formula & case & functional & remark & result \\
\hline
ZrO2(001) (monoclinic, clean surface) & ordered monolayer of the carboxylic acid C13H26O2 (R-COOH → RCOO* + H*, R = dodecyl, H* on a surface anion), 2-molecule cell, 2.48 molecules/nm² & r2SCAN+rVV10 on rev-vdW-DF2 geometries & this kind of calculation missed its lab check; such changes were mostly too negative; the surface may rebuild to a lower form; includes a rearrangement of the surface & surface-dipole contribution to the work function change on coating (vacuum-level step, no band bending) -1.23 eV \\
interstitial hydrogen in amorphous tin zinc oxide (Sn:Zn = 1:1) & q = +1, O–H group with O–Sn = 2.03, 2.17 Å and H···O = 1.5 Å to the next O & r2SCAN & a learned potential made the glass; this method's wavenumbers just missed their lab check & ν_O-H (harmonic) 2647 cm-1; oxygen–hydrogen bond length 1.019 Å; q_Bader(H) 0.65 e \\
intermediate formed during Cd–Te scission of the CdTe model cluster Cd(OH)(H2O)2-TeH by aqueous H3PO4 & 3 further explicit waters, etchant at 1 mol/L, a path on which the metal first binds the new group; at this point: with the bond whole and a new group other than water on the metal & B3LYP-D4/C-PCM & - & r(Cd–Te_leaving) 2.711 Å \\
wet-etch step in which aqueous H2O2 breaks the Ge-O bond of the GeO2 cluster model GeF3-OGe(OH)3 while keeping its own O-O bond & 3 additional explicit H₂O, etchant at 1 mol L⁻¹, associative reaction path & r2SCAN-D4/SMD//B3LYP-D4 & this method missed its lab check & ΔG‡ at 25 °C (maximum rise in G from the reactants or any prior on- or off-path minimum) 42.8 kJ mol⁻¹; per-bond log10 TST rate (rate in s⁻¹) for 1 M etchant at T = 25 °C 5.3 \\